First-principles data

- C15 ZrCo2 (Fd-3m): rSCAN mean density of states in a window of roughly ±0.4 eV centred on E_F 1.203 states/eV per atom
- CdS(11-20) slab (R3m), 8.2 Å thick layer: HSE12s calculated E_g (direct) 2.856 eV [experimental value: bulk CdS (wurtzite, P63mc): band gap 2.45 eV]
- Al2Ga2La (I4/mmm): r²SCAN+SOC mean density of states in a window of roughly ±0.4 eV centred on E_F 0.419 states/eV per atom
- PtMg2(101) slab (I4/mcm), 10.5 Å thick layer: r2SCAN mean NN distance 2.637 Å, distance between the top and bottom atomic planes of the slab 8.929 Å, separation of the closest pair of atoms 2.573 Å